Formula	Space group	System	Theory	Remark	Result
Mo2S3Se	P3m1	-	PBE+D3(BJ)	-	formation energy -0.92 eV/atom
SnSi3C2Ge2	Cmm2	P = 2.5 GPa	DFT (PBEsol)	-	density of electronic states g(E) within roughly 0.2 eV on either side of the Fermi level 0.210 states/eV per atom
GeSi3C3Sn	C2	+3% equibiaxial strain in (001)	DFT (PBEsol)	doubtful: the gap is so narrow that the bands may be inverted	harmonic mean of the directional hole effective masses 0.475 m_e
Ta2CS	R-3m	-3.6% equibiaxial strain in (10-10)	DFT (PBE)	-	calculated energy band gap 0.00 eV